compound, space group, system, theory, remark, result
Hf1 O5 W1, Pm, -, CHGNet 0.3.0 (machine-learned potential), -, cell volume per atom 14.2 Å³/atom
Heusler MnCo2Sb, Fm-3m, "(110) surface, 6.3 Å film", PBEsol, -, magnetic moment 1.19 μ_B/atom
Ge6 Si1 Sn1, Pm, -, RPBE, -, enthalpy of formation 0.06 eV per atom
In1 O7 Sc1 Si2, C2, "neutral Sc self-interstitial (Sc_i), 33-atom cell, from the pure elements", PBE, -, E_f 1.06 eV
Hf1 S8 Ti2 Zr1, P2/m, -, r²SCAN, -, theoretical widest DOS gap near the Fermi level EF 0.332 eV; theoretical electronic gap between occupied and empty levels 0.332 eV
BAs (boron arsenide), P63/mmc, "atomically thin sheet, 4 layers", rev-vdW-DF2, -, nearest-neighbor distance averaged over all atoms 1.956 angstrom; average spacing between adjacent layers 3.677 angstrom
In3Al2P2As3, Cm, "neutral As vacancy (site 2 of 3), 30-atom cell", r²SCAN, -, "avg. 1NN radial relaxation around the defect (+ outward, − inward) -0.166 angstrom; maximum host-atom displacement 0.690 angstrom"
ScAlO3 (scandium aluminate), R3m, "(11-20) facet, 8.0 Å film", PBEsol, -, nearest-neighbor distance averaged over all atoms 1.871 angstrom; distance between the top and bottom atomic planes of the slab 7.686 angstrom; min. internuclear distance 1.751 angstrom
PtPd2NiSi4, Pm, "neutral Si vacancy (site 3 of 4), 32-atom cell", PBE, -, average DOS within approximately ±0.4 eV of the Fermi level 0.283 states/eV per atom
Mn2 Se4 Zn1, Fd-3m, -, vdW-DF, -, magnetic moment 1.12 μ_B/atom
Bi1 Sb1 Se1 Te2, P2/m, -, optB88-vdW, -, theoretical minimum direct band gap 0.195 eV
Cd2 Mg2 S2 Se1 Te1, Cmm2, -, PBEsol+D3(BJ), doubtful: it includes the strain energy of another functional's geometry, energy relative to the composition-weighted average of MgCdSSe and MgCdSTe in their Pmm2 forms 5.588 meV/atom